Calculated properties

| compound | symmetry | case | method | result |
|---|---|---|---|---|
| ferric oxide | No. 167 | (10-11)-oriented surface, 7.8 Å film | HSE06 | largest atomic spin magnetic moment 2.478 Bohr magnetons |
| ordered Hf0.75Zr0.25N | No. 221 | S_N (next to 4 Hf and 2 Zr), 1 in 16 | r²SCAN | lattice parameter along the a axis 4.578 Å; ⟨d_NN⟩ (dopant site, 6-fold coordination) 2.466 Å; volumetric strain based on volume per atom 3.155 % |